Calculated properties

Calculations on ordered Ga2Si0.5Ge0.5Se in I-4, no. 82 with DFT (PBEsol) (remark: doubtful) yield an average high-frequency dielectric constant of 14.15 and a static refractive index n(0) averaged over directions of 3.762.

With DFT (r2SCAN), we obtain for CaSnO3 in R-3, no. 148 an average high-frequency dielectric constant of 3.579 and a static refractive index n(0) averaged over directions of 1.892.

Calculations on Cd2AlPO2 in Cmc21, no. 36 with DFT (PBEsol) (remark: doubtful) yield an average high-frequency dielectric constant of 7.542 and a static refractive index n(0) averaged over directions of 2.746.

Calculations on BeHgZn2S4 in R3m, no. 160 with DFT (PBEsol) (remark: doubtful) yield an average high-frequency dielectric constant of 6.821 and a static refractive index n(0) averaged over directions of 2.612.